Calculated properties

compound  symmetry  system  method  remark  result
c-boron nitride  -  La-for-B substitution (La(B)), neutral, 1e20 defects/cm³  r2SCAN + T-matrix and Boltzmann transport  this method missed its lab check  κ_L (300 K, defect mass perturbation only) 324 W/mK; lattice thermal conductivity κ_L at 300 K including only the force-constant perturbation of the defect 325 W/mK
ZnInGaO₄ (IGZO)  R3m  Sb-for-In substitution (Sb(In)), ordered model, charge +2, no free-carrier scattering, averaged over directions  r2SCAN + T-matrix and Boltzmann transport  this method missed its lab check on dopants that give free carriers; the defect's scattering is probably a little low; the real, disordered material conducts heat much less well  k_L (300 K, defect conc. 1e17 cm⁻³) 24.8 W/mK; 300 K lattice thermal conductivity at a defect density of 1E18 cm-3 24.7 W/mK; 300 K lattice thermal conductivity at a defect density of 1E19 cm-3 24.5 W/mK; 300 K lattice thermal conductivity at a defect density of 1E20 cm-3 22.5 W/mK; lattice thermal conductivity κ_L (300 K, 1e21 defects/cm³) 15.8 W/mK
3C-SiC  F-43m  Mg on C's site, charge +4, Mg relaxed off the site, like an interstitial beside a vacancy, no free-carrier scattering, 1e20 defects/cm³  PBEsol (partly with r2SCAN force constants) + T-matrix and Boltzmann transport  the same calculation in r2SCAN missed its lab check on dopants that give free carriers; the defect's scattering is probably a little low; may not be converged in the phonon mesh; from a small supercell, whose images affect the defect strongly  lattice thermal conductivity at 300 K with a boundary scattering length of 20 nm 25.8 W/mK; lattice thermal conductivity at 300 K with a boundary scattering length of 100 nm 49.9 W/mK; lattice thermal conductivity at 300 K with a boundary scattering length of 1000 nm 75.9 W/mK
GaN (gallium mononitride)  -  P-for-Ga substitution (P(Ga)), charge +2, no free-carrier scattering, averaged over directions  r2SCAN + T-matrix and Boltzmann transport  this method missed its lab check on dopants that give free carriers; the defect's scattering is probably a little low  k_L (300 K, defect conc. 1e17 cm⁻³) 240 W/mK; 300 K lattice thermal conductivity at a defect density of 1E18 cm-3 237 W/mK; 300 K lattice thermal conductivity at a defect density of 1E19 cm-3 214 W/mK; 300 K lattice thermal conductivity at a defect density of 1E20 cm-3 147 W/mK; lattice thermal conductivity κ_L (300 K, 1e21 defects/cm³) 71.7 W/mK
Si (elemental silicon)  -  Fe interstitial defect (Feᵢ), neutral, 2 unpaired electrons, 1e20 defects/cm³  HSE06 (partly with r2SCAN force constants) + T-matrix and Boltzmann transport  the same calculation in r2SCAN missed its lab check; leaves out scattering by the defect's spin or reorientation; from a small supercell, whose images affect the defect strongly  lattice thermal conductivity at 300 K with a boundary scattering length of 20 nm 14.2 W/mK; lattice thermal conductivity at 300 K with a boundary scattering length of 100 nm 27.9 W/mK; lattice thermal conductivity at 300 K with a boundary scattering length of 1000 nm 46.8 W/mK
α-gallium sesquioxide  R-3c  P-for-Ga substitution (P(Ga)), charge +2, no free-carrier scattering, 1e20 defects/cm³, averaged over directions  HSE06 (partly with r2SCAN force constants) + T-matrix and Boltzmann transport  the same calculation in r2SCAN missed its lab check on dopants that give free carriers; the defect's scattering is probably a little low  lattice thermal conductivity κ_L at 300 K including only the force-constant perturbation of the defect 13.5 W/mK
AlN (aluminium nitride)  -  Mn interstitial defect (Mnᵢ), charge +1, no free-carrier scattering, 1e20 defects/cm³  PBEsol (partly with r2SCAN force constants) + T-matrix and Boltzmann transport  the same calculation in r2SCAN missed its lab check on dopants that give free carriers; the defect's scattering is probably a little low  κ_L (⊥ c, 300 K) 170 W/mK; phonon thermal conductivity parallel to the c-axis at T = 300 K 160 W/mK
cubic boron monophosphide  -  O-for-P substitution (O(P)), charge +1, no free-carrier scattering  PBEsol (partly with r2SCAN force constants) + T-matrix and Boltzmann transport  the same calculation in r2SCAN missed its lab check on dopants that give free carriers  k_L (300 K, defect conc. 1e17 cm⁻³) 494 W/mK; 300 K lattice thermal conductivity at a defect density of 1E18 cm-3 483 W/mK; 300 K lattice thermal conductivity at a defect density of 1E19 cm-3 403 W/mK; 300 K lattice thermal conductivity at a defect density of 1E20 cm-3 205 W/mK; lattice thermal conductivity κ_L (300 K, 1e21 defects/cm³) 70.4 W/mK